Simulation summary

Compound	Symmetry	Case	Theory	Remark	Result	experimental value
hexagonal Co3Hf3Ge2Si	P-6, No. 174	-	SevenNet-l3i5 (machine-learned potential)	-	formation energy from the elements -0.70 eV atom⁻¹	-
tetragonal ordered CdMnP0.5As0.5	P4mm, No. 99	-	MACE-MPA-0 (machine-learned potential)	without LO-TO splitting	highest phonon wavenumber at q = 0 (without LO–TO splitting) 301 cm⁻¹	-
rhombohedral ordered ZnS0.5Se0.25Te0.25	R3m, No. 160	-	PBE	-	cell volume per atom 23.3 Å^3/atom	-
orthorhombic RhIr	Pmmm, No. 47	-	r2SCAN	-	DOS within ~0.4 eV of EF 1.110 states/eV per atom	-
cubic MoCuCsS4	F-43m, No. 216	-	SCAN	-	electron effective mass m* 1.12 m₀	-
monoclinic ordered PbSn2S1.5Se1.5	Pm, No. 6	-1.5% uniaxial strain along [001]	PET-OMat-S (machine-learned potential)	-	cell volume per atom 27.1 Å^3/atom	-
Hg5Se4Te	I-4m2	+1% uniaxial strain along [100]	Stillinger-Weber (force field)	-	E_strained − E_unstrained 0.423 meV atom⁻¹; uniaxial stress σ (positive in tension) 0.468 GPa	-
cobalt dioxide (CoO2)	-	two-dimensional (2D) nanosheet, +3.2% uniaxial strain in its plane, at right angles to a shortest lattice vector	LDA	-	work function Φ 7.93 eV	-
B-niobium(V) oxide	-	-	PBEsol	doubtful: it includes the strain energy of another functional's geometry	formation energy from the elements -2.73 eV atom⁻¹	Nb2O5 (phase not stated): formation enthalpy -463.2 kcal/mol (298 K)
Sb2SeTe2	-	two-dimensional (2D) nanosheet, -0.5% uniaxial strain along a shortest lattice vector	PBE+D3(BJ)+SOC	doubtful	conduction band minimum below the vacuum level 4.79 eV	-
trigonal Cd3PSb	P3m1, No. 156	at 2 GPa	PBEsol	-	lattice parameter along the a axis 4.278 Å; c lattice constant 7.216 Å; ρ 7.113 g/cm³; average nearest-neighbor distance ⟨dNN⟩ 2.734 Å; average distance from the Cd site to its first coordination shell 2.961 Å	-
tetragonal Al2YLaO6	P4/mmm, No. 123	-	PBE	-	arithmetic mean of the Voigt and Reuss shear moduli 131.2 GPa; Young's modulus (Voigt–Reuss–Hill average) 321.9 GPa; elastic stiffness constant C11 343.0 GPa; elastic stiffness constant C12 127.9 GPa; elastic stiffness constant C13 120.9 GPa	-